DFT results

compound, space group, system, functional, remark, result
"aqueous conversion of [Ca(C2H7O7P2)(H2O)5]⁺ (distorted pentagonal bipyramidal, singlet, ligand bound by 2 phosphoryl O, protonated at alcohol O and phosphoryl O ×3) to [Ca(C2H7O7P2)(H2O)6]⁺ (capped trigonal prismatic, singlet, ligand bound by 1 phosphoryl O, protonated at alcohol O and phosphoryl O ×3)", -, "balanced by liquid water; ligand, in any protonation state: 1-hydroxyethane-1,1-diphosphonate", PBE0-D3(BJ)/SMD//B3LYP-D4 with no outer waters, not checked against measurements, ΔG°(25 °C) 7.8 kJ mol⁻¹
TiSi (titanium monosilicide), Pnma, "(100) facet, FeB prototype with b < c < a, stepped 19.5 Å slab (4.99 × 7.26 Å cell), Ti atom 1.88 Å deeper than the outermost atom on one of the two faces", r2SCAN meta-GGA, r2SCAN probably overstates the clean faces' magnetism, net Bader charge 1.21 e; minimum Ti-Si distance 2.491 Å; local magnetic moment 0.16 μB